Within rev-vdW-DF2, HgSbP (space group P3m1) is found to have a magnetic moment per atom of 0.00 μB per atom.

PbBiTe4 (space group R-3m) was studied in r2SCANh, where its magnetic moment per atom equals 0.00 μB per atom.

monoclinic Li₁₄Mg₄Cd₂ZnSi₇Te₂₈ (space group Cm, #8) was studied in DFT-r2SCAN, where its magnetic moment per atom equals 0.00 μB per atom.

Within DFT-HSE06, CsBaBiUO7 (space group Imma) is found to have a magnetic moment per atom of 0.00 μB per atom.

Within r2SCAN+U, rhombohedral Ag₇Mg₃Co₇Pt₃Au₆O₂₆ (space group R3, #146) is found to have a magnetic moment per atom of 0.00 μB per atom.

Within DFT-r2SCAN, tetragonal Cs₂LiCu₅Se₆ (space group P4₂/nnm, #134) is found to have a magnetic moment per atom of 0.00 μB per atom.

Within r2SCAN+U, Ni3GeO5 (space group P-31m) is found to have a magnetic moment per atom of 0.00 μB per atom.

rhombohedral CrRh₃O₆ (space group R3, #146) was studied in DFT-r2SCAN (remark: the magnetic order is undecided), where its magnetic moment per atom equals 0.30 μB per atom.

orthorhombic MgSn₂O₅ (space group Cmc2₁, #36) was studied in DFT-HSE06, where its magnetic moment per atom equals 0.00 μB per atom.

Within DFT-r2SCAN, orthorhombic MgAl₂SiAs₄ (space group Pmn2₁, #31) is found to have a magnetic moment per atom of 0.00 μB per atom.

monoclinic C₇H₁₀BN₃ (space group Cc, #9) was studied in r2SCAN+D4, where its magnetic moment per atom equals 0.00 μB per atom.

trigonal NaNi₆O₁₂ (space group P3̄1m, #162) was studied in DFT-r2SCAN (remark: the magnetic order is undecided), where its magnetic moment per atom equals 0.05 μB per atom.

Within DFT-r2SCAN, monoclinic Cs₂RbBaBiZrTe₃ (space group P2₁/c, #14) is found to have a magnetic moment per atom of 0.00 μB per atom.

Within r2SCAN+U, tetragonal Ag₂BiNi₂(AsO₄)₃ (space group I4₁/acd, #142) (remark: the magnetic order is undecided) is found to have a magnetic moment per atom of 0.20 μB per atom.

cubic Ba₂CdTaO₆ (space group Fm3̄m, #225) was studied in r2SCAN+rVV10, where its magnetic moment per atom equals 0.00 μB per atom.

Within DFT-r2SCAN, monoclinic KNiF₅ (space group P2₁, #4) is found to have a magnetic moment per atom of 0.00 μB per atom.

Within DFT-r2SCAN, cubic YHfN₂ (space group Fd3̄m, #227) is found to have a magnetic moment per atom of 0.00 μB per atom.

tetragonal KNa₂Au₂ (space group P4₂/mnm, #136) was studied in DFT-r2SCAN, where its magnetic moment per atom equals 0.00 μB per atom.

hexagonal Ta₂AsTe (space group P6̄m2, #187) was studied in DFT-r2SCAN, where its magnetic moment per atom equals 0.00 μB per atom.

Within r2SCAN+rVV10, rhombohedral Al₂BiSb (space group R3m, #160) is found to have a magnetic moment per atom of 0.00 μB per atom.

HoNbO3 (space group P21) was studied in r2SCAN+U (remark: 4f moments left out), where its magnetic moment per atom equals 0.00 μB per atom.

Within DFT-r2SCAN, tetragonal La₂Al₃O₆N (space group P4̄2₁m, #113) is found to have a magnetic moment per atom of 0.00 μB per atom.

rhombohedral CsTi₂V₃O₁₂ (space group R3̄c, #167) was studied in r2SCAN+U, where its magnetic moment per atom equals 0.00 μB per atom.

Within r2SCAN+rVV10, cubic LiBaN (space group P2₁3, #198) is found to have a magnetic moment per atom of 0.00 μB per atom.